Compound	Space group	System	Functional	Remark	Result	experimental value
In3P2As	I-4m2	(100) surface, 4.3 Å film	PBE	-	calculated lowest direct bandgap 1.633 eV	-
BN	P-6m2	sheet, 2 layers	rev-vdW-DF2	-	average nearest-neighbor distance 1.449 Å; vertical height h between the lowest and highest atoms 3.286 Å; average interlayer distance d 3.285 Å	-
NbMo	P2/m	(100) surface, 3.7 Å film	PBEsol	-	E_vac − EF 3.9 eV	-
WMo2Si6(001) surface	C222	film thickness 6.6 Å	MACE-MPA-0 (machine-learned potential)	-	specific surface energy 2.0 J/m²	-
W2Mo	C2/m	-	PBE	-	V/N 16 Å^3/atom	-
Ta3Ga2	P4/mbm	-	PBEsol	-	unit cell dimension a 6.856 Å; cell length c 3.480 Å; density 13.85 g/cm³; average nearest-neighbor distance 2.560 Å; min. internuclear distance 2.452 Å	-
HgZn5S3Se3	P3m1	Cu substituting for Zn (site 1 of 5), 1 in 15	PET-MAD-S 1.6+D3(BJ) (machine-learned potential)	-	energy of substitution 1.7 eV	-
Cu(001) surface	-	film thickness 5.4 Å	rVV10	doubtful: it includes the strain energy of another functional's geometry	specific surface energy 1.6 J/m²	Cu (Fm-3m): mean surface energy 1.65 J/m²